Simulation summary

## Au4AgBi (space group C2/m)
r²SCAN results
mean distance d_avg of the 12 nearest atoms from the Bi site: 3.079 Å